Simulation summary

AgPuO<sub>3</sub> (#62) was studied in r2SCAN, where its V/N equals 14.0 Å³ per atom.
Ba<sub>3</sub>Pt<sub>8</sub>In (#160) was studied in r2SCAN, where its V/N equals 20.5 Å³ per atom.
Within r²SCAN+U, Sr<sub>3</sub>Fe<sub>2</sub>WO<sub>9</sub> (#12) is found to have a V/N of 12.3 Å³ per atom.
Rb<sub>4</sub>AcU<sub>3</sub>Te<sub>8</sub> (#166) was studied in r²SCAN+rVV10, where its V/N equals 40.1 Å³ per atom.